{"formula": "a-SiO₂ with a surface OH coverage of 4.1 per nm²", "case": "reaction [C4H7O2]* + HfCl4 → Cl* + [C4H7O2]HfCl3 at a full inhibitor layer of butanoic acid (bound by nPrCOOH + OH* → C4H7O2* + H2O; 3.4 per nm²), less one molecule per cell,, 1.45 nm² cell, gas at 10 Pa", "xc": "transition-state theory on ωB97M-V//r2SCAN+rVV10", "remark": "not checked against measurements; a higher saddle may lie on the way; an unconfirmed saddle; one patch of a glass that a learned potential made; the slab has a lower form; with estimated vibrations", "log k (base 10, k in s⁻¹) for the surface reaction from the adsorbed state at 250 °C": -5.9}